First-principles data

* the gas-phase dissociative electron attachment e⁻ + CoCp(C2H4) → CoCp⁻ + C2H4: PBE0-D3(BJ)//ωB97X-D3(BJ) (remark: not checked against measurements; a structure keeps a stray imaginary mode) 0 K thermochemical threshold energy 1.09 eV
* gaseous Mo(C2Me2)(CO)4, name: (2-butyne)tetracarbonylmolybdenum: binary-encounter-Bethe (BEB) theory on Hartree-Fock orbitals with an ωB97M-V threshold (remark: not checked against measurements; Hartree-Fock's electronic state may differ from DFT's) total ionisation cross section σ_ion for 8 eV electrons 0.136 Å², total ionisation cross section σ_ion for 10 eV electrons 0.753 Å², total ionisation cross section σ_ion for 12 eV electrons 1.87 Å², total ionisation cross section σ_ion for 15 eV electrons 3.65 Å², total ionisation cross section σ_ion for 20 eV electrons 7.62 Å², total ionisation cross section σ_ion for 30 eV electrons 15.2 Å²